Crystal; Symmetry; Case; Theory; Remark; Result
hexagonal NbTi7S8; P-6m2; -; r2SCAN meta-GGA; -; V/N 15.0 Å^3/atom
rhombohedral PdSrF6; R-3m; -; DFT-LDA; -; calculated bandgap energy 1.85 eV
rhombohedral ordered Cd0.2Hg0.4Zn0.4Se; R3m; R3m site ordering, fraction of unlike pairs = 12%; DFT (PBEsol); -; V/N 26.1 Å^3/atom
tetragonal Ni4Pd2FeMn; P4/mmm; +1% (001) biaxial strain, out-of-plane dimension fixed; DFT (PBEsol); -; calculated bandgap energy 0.00 eV
tetragonal GeCO4; I-4; -; DFT (PBEsol); -; "stiffness matrix element C13 53.45 GPa; stiffness matrix element C33 101.3 GPa; stiffness matrix element C44 48.79 GPa; ν_H 0.239; polycrystalline P-wave velocity 5.476 km/s; polycrystalline shear wave velocity 3.205 km/s"
monoclinic AlWMo4; C2/m; under biaxial strain of -1% in the (001) plane; HSE06 hybrid DFT; -; calculated bandgap energy 0.00 eV
monoclinic NiLiI4; P2/m; -; r2SCAN meta-GGA; -; calculated bandgap energy 0.00 eV
Zn2TeSe; P-4m2; -; PBEsol+U+D4; -; V/N 24.7 Å^3/atom
tetragonal Pb6ScCa; P4/mmm; lattice parameters set to CaScIn6 values; vdW-DF-C09; -; near-Fermi-level density of states (DOS, window half-width ≈ 0.2 eV) 0.507 states/eV per atom
orthorhombic Co4Nb3Ge4; Immm; -; DFT (PBEsol); -; θ_D from elastic constants 460.5 K
CsNaPo; P4/nmm; -; HSE06 hybrid DFT; -; calculated bandgap energy 2.05 eV
tetragonal SnIr6Hf; P4/mmm; -; r2SCAN meta-GGA; -; near-Fermi-level density of states (DOS, window half-width ≈ 0.2 eV) 0.712 states/eV per atom
tetragonal VNbS5; P4/nmm; -; PBEsol+DMFT; -; calculated bandgap energy 0.00 eV
trigonal ordered Hf0.2Zr0.8SeTe; P3m1; -; HSE06 hybrid DFT; doubtful: it includes the strain energy of another functional's geometry; formation enthalpy -1.29 eV/atom
rhombohedral Ba2KO6I; R-3; -; HSE06 hybrid DFT; -; V/N 16.3 Å^3/atom
orthorhombic Ga4Ag2YCa; Amm2; -; PET-MAD-S 1.6 (machine-learned potential); -; formation enthalpy -0.50 eV/atom